Crystal	Space group	System	Theory	Remark	Result	experiment
orthorhombic V3Nb	Cmcm, #63	-	DFT-r2SCAN	-	mean atomic volume 14.5 A^3/atom	-
tetragonal Ca5In4Al	P4/mmm, #123	on the lattice of Ca5Mg4Al	M06-SX	-	density of states N(E) averaged over approximately EF ± 0.2 eV 0.337 states/eV per atom	-
rhombohedral Al2SbAs	R-3m, #166	-	PBE0	-	mean atomic volume 26.7 A^3/atom	-
orthorhombic HfTiPd4	Pmma, #51	-	OFR2	doubtful: it includes the strain energy of another functional's geometry	formation energy -0.72 eV/atom	-
trigonal ZrSn2S6	P-3m1, #164	-	rev-vdW-DF2	doubtful: two programs disagree under rev-vdW-DF2	calculated VBM–CBM gap 0.90 eV	-
MnTiVO4	Cm	-	MACE-MPA-0 (machine-learned potential)	-	mean atomic volume 11.4 A^3/atom	-
V6OsCo	Pm-3	-	DFT-PBEsol	-	calculated VBM–CBM gap 0.00 eV	-
hexagonal In2CoSn	P63/mmc, #194	-	DFT-PBEsol	-	mean atomic volume 19.9 A^3/atom	-
Mg4Ag3Ge	R-3m	-	rMS-RPBEl	-	mean atomic volume 18.6 A^3/atom	-
SrPd2Pb2	P4/nmm	-	PET-MAD-S 1.6 (machine-learned potential)	without LO-TO splitting	highest optical phonon frequency at Γ 154 1/cm	-
Nb2PtAl3	P63/mmc	on the lattice of Nb2NiAl3	DFT-PBEsol	-	density of states N(E) averaged over approximately EF ± 0.4 eV 0.383 states/eV per atom	-
triclinic C4H8N2O2Se	P-1, #2	-	HSE06+D3	-	a-axis lattice constant 5.921 angstrom; unit-cell edge length b 7.130 angstrom; lattice parameter c 8.662 angstrom; calculated density 1.927 g/cm³; average nearest-neighbor distance 1.168 angstrom; shortest Se–neighbor distance in the first coordination shell 1.890 angstrom	-
tetragonal Mn2AlSi	I4/mmm, #139	spins ferromagnetic	DFT-r2SCAN	-	formation energy -0.30 eV/atom	-
tetragonal PrSCl	P4/nmm, #129	+1.2% shear strain between [110] and [001]	DFT-PBEsol	-	calculated VBM–CBM gap 0.00 eV	-
R-Nb2O5	-	+2% biaxial strain in the (010) plane	DFT-HSE06	-	calculated VBM–CBM gap 4.03 eV	unstrained Nb2O5 (orthorhombic, Pbam): band gap 3.5 eV
tetragonal Co4Pt3	I4/mmm, #139	-	DFT-PBEsol	-	formation energy -0.03 eV/atom	-
monoclinic TiSeS4	P2/m, #10	-1.2% biaxial strain in the (100) plane	DFT (LDA)	doubtful: it relaxed to a cell whose proportions differ from the given one's by over 8%	energy difference ΔE with respect to the unstrained lattice 2.922 meV/atom; avg. in-plane stress (+ = tension) -2.113 GPa	-
monoclinic ZrTi3Co2Ni2Ge4	Pm, #6	at 4.5 GPa	DFT-r2SCAN	-	mean atomic volume 13.8 A^3/atom	-
TiCu6Al5	Cmmm	-	PET-MAD-S 1.6 (machine-learned potential)	doubtful: it relaxed to a cell whose proportions differ from the given one's by over 8%	K0 127 GPa	-
rhombohedral WCl6	R-3, #148	at 1.5 GPa	r2SCAN+D3(BJ)	-	harmonic mean of the directional hole effective masses 0.972 mₑ	-
ilmenite CdSnO3	-	-1.2% uniaxial strain along [1-100]	PET-MAD-S 1.6 (machine-learned potential)	-	mean atomic volume 13.0 A^3/atom	-
tetragonal Y6Sc2CN	P4/mmm, #123	on the lattice of Y6Ga2CN	DFT (LDA)	-	density of states N(E) averaged over approximately EF ± 0.2 eV 1.347 states/eV per atom	-
tetragonal Mn2Co4GeSb	P4/mmm, #123	-	DFT-PBEsol	-	formation energy -0.17 eV/atom	-
perovskite ScVO3	-	+1% uniaxial strain along [010], other dimensions held	PBEsol+DMFT	-	largest long-lived d-shell local moment in the paramagnetic state 1.913 Bohr magnetons; maximum equal-time d-shell moment 2.136 Bohr magnetons	-